Ti5Cu2Ni [I4/mmm]
functional: MACE-MPA-0 (machine-learned potential)
V/N: 14.6 A^3/atom